Ni1 P1 Pd1 (space group P-62m) by PBEsol+SOC => electronic DOS in a window of about ±0.4 eV centered on the Fermi energy 0.547 states/eV per atom
ordered InP₀.₂Sb₀.₈ (space group I-4) by PBEsol => GH 22.27 GPa, Hill-averaged Young's modulus 57.62 GPa, second-order elastic constant C11 71.38 GPa, second-order elastic constant C12 31.29 GPa, second-order elastic constant C13 36.62 GPa, second-order elastic constant C33 66.63 GPa
CdSiSb2 (space group I-42d) by PET-OMat-S (machine-learned potential) (remark: without LO-TO splitting) => highest optical phonon frequency at Γ 316 cm^-1
La1 O1 Y2 Zr1 (space group P4/mmm) by SevenNet-0 (machine-learned potential) (remark: doubtful: it relaxed to a cell whose proportions differ from the given one's by over 8%) => second-order elastic constant C44 21.87 GPa, Poisson's ratio (Voigt–Reuss–Hill average) 0.344, vL (polycrystal) 4.054 km/s, vt (polycrystal) 1.980 km/s, Debye temperature from elastic constants 226.6 K
Ga1 N1 Ti2 (space group R-3m) by PET-OMAD-S (machine-learned potential) => average volume per atom 12.7 Å3/atom
Br (space group Fmmm), at 2 GPa by rev-vdW-DF2 => lowest q = 0 optical phonon frequency ν_opt (minus sign if imaginary) 40.70 cm^-1
Au1 Pd1 (space group I4₁/amd), on the lattice of AuCu by PBEsol+DMFT => highest long-lived on-site d-electron moment in the paramagnetic (PM) phase 0.032 μ_B, instantaneous d-shell moment (maximum over sites) 0.639 μ_B, QP mass enhancement 1.045
Mg2CdZnO4 (space group I-42m) by HSE06 => computed band gap 3.00 eV
Cl2 Cs4 I3 Tl1 (space group P1) by HSE06 => computed band gap 4.72 eV
Ag2 Cl6 Ge1 Pb1 (space group R3) by r2SCAN => computed band gap 3.36 eV
F2 Ni1 O2 (space group P-1) by MS-B86bl => computed band gap 1.04 eV
Ru1 Si1 Ti1 (space group P-62m) by LDA => electronic DOS in a window of about ±0.2 eV centered on the Fermi energy 0.647 states/eV per atom
F6 Sb1 Tl1 (space group R-3) by PET-MAD-S 1.6 (machine-learned potential) => bulk modulus B 19 GPa
Ga4 S1 Sn2 Te1 (space group I-4) by LDA => bulk modulus B 52 GPa
2H-VTe₂ by rVV10 => lowest q = 0 optical phonon frequency ν_opt (minus sign if imaginary) 22.75 cm^-1
F2 Mn2 O1 Se2 Sr2 (space group I4/mmm), at 12 GPa by r2SCAN-L => net magnetic moment μ 1.08 μ_B/atom